Computed values

formula & symmetry & system & functional & result & measured \\
\hline
InSbTe$_{3}$ & - & Bi at the Te position ($\mathrm{Bi_{Te}}$) (next to 3 In and 3 Sb) in a sheet, 1 in 12 & PBE & unit cell dimension a 4.319 Å; b-axis lattice constant 7.373 Å; vertical distance between the top and bottom atoms 7.451 Å; avg. dopant–NN distance (6 neighbors) 3.188 Å; change in the in-plane area per atom -0.191 % & - \\
bct Sn & I4/mmm & In substituting for Sn, 1 in 32 & PBEsol & unit cell dimension a 3.986 Å; c lattice constant 3.316 Å; avg. dopant–NN distance (14 neighbors) 3.486 Å; relative change in mean atomic volume 0.111 % & - \\
SnSi2CGe2 & P3m1 & - & LDA & unit cell dimension a 3.761 Å; c lattice constant 9.250 Å; D$_{calc}$ 4.869 g/cm3; mean NN distance 2.171 Å; minimum nearest-neighbour distance 1.878 Å & - \\
TaMoSe3Te & P3m1 & - & rVV10 & unit cell dimension a 3.488 Å; c lattice constant 13.30 Å & - \\
W$_{4}$Se$_{7}$Te & P3m1, trigonal & I at the Se position ($\mathrm{I_{Se}}$) (site 2 of 7), 1 in 28 & PBE+D3(BJ) & unit cell dimension a 3.311 Å; c lattice constant 25.96 Å; avg. dopant–NN distance (3 neighbors) 2.773 Å; relative change in mean atomic volume 0.801 % & - \\
Co$_{2}$PBr & P$\bar{6}$m2, hexagonal & Fe at the Co position ($\mathrm{Fe_{Co}}$), 25% Fe & PBE & unit cell dimension a 3.282 Å; c lattice constant 6.351 Å & - \\
Na3AsSe3 & P213 & P substituting for As, 1 in 4 & PBEsol & unit cell dimension a 8.804 Å; avg. dopant–NN distance (3 neighbors) 2.296 Å; relative change in mean atomic volume -0.100 % & - \\
Sn$_{2}$PtS$_{4}$Se$_{2}$ & P3m1, trigonal & Bi at the Se position ($\mathrm{Bi_{Se}}$) (next to 3 Pt), 1 in 8 & PBE+D3(BJ) & unit cell dimension a 3.727 Å; c lattice constant 16.38 Å; avg. dopant–NN distance (3 neighbors) 2.753 Å; relative change in mean atomic volume 0.754 % & - \\
BaTiO$_{3}$ & Pm$\bar{3}$m, cubic & vanadium at the Ti position, 14.3% V & LDA & unit cell dimension a 3.929 Å; avg. dopant–NN distance (6 neighbors) 1.920 Å; relative change in mean atomic volume -0.795 % & - \\
InGaN$_{2}$ & Pm, monoclinic & - & PBE & unit cell dimension a 5.906 Å; b-axis lattice constant 3.393 Å; c lattice constant 11.06 Å; D$_{calc}$ 6.367 g/cm3; mean NN distance 2.027 Å; lattice angle β of the conventional cell 90.13 degrees & - \\
hexagonal close-packed Zn & - & - & PBEsol & unit cell dimension a 2.635 Å; c lattice constant 4.636 Å; D$_{calc}$ 7.787 g/cm3; mean NN distance 2.635 Å; minimum nearest-neighbour distance 2.635 Å & a = 2.665, c = 4.947 Å (hcp, 298 K), density = 7.133 g/cm³ (hexagonal, 293 K) \\
Y$_{2}$ScAlN$_{4}$ & R3m, rhombohedral & - & PBEsol & unit cell dimension a 3.250 Å; c lattice constant 31.52 Å; D$_{calc}$ 5.284 g/cm3; mean NN distance 2.268 Å; minimum nearest-neighbour distance 2.174 Å & - \\